Computed values

Q: What does r²SCAN+rVV10 on r²SCAN geometries give for an extra Li in BPSG doped at 3 B and 2 P per 14 Si (Fermi level at the middle of the band gap) (remark: not checked against measurements; the glass is a bond-switching model)?
A: The ground-state charge state is 1 e.

Task: estimate the DD-PBE0 on r²SCAN geometries result for an extra La atom in PSG with P:Si = 1:8 (Fermi level at the middle of the band gap) (remark: not checked against measurements; the glass is a bond-switching model).
Answer: ground-state charge state 1 e

Q: What does r²SCAN give for an extra Ca atom in organosilicate glass (SiCOH) with CH2 as a quarter of its bridges (Fermi level at mid-gap) (remark: not checked against measurements; the glass is a bond-switching model)?
A: The ground-state charge state is 2 e.

Q: What does HSE06 on r²SCAN geometries give for an interstitial Ca atom in amorphous hydrogenated silicon carbonitride, a-SiCN:H, containing 39 at.% H (Fermi level at the middle of the band gap) (remark: not checked against measurements; the glass is a bond-switching model; no lower charge was tried)?
A: The ground-state charge state is 0.00 e.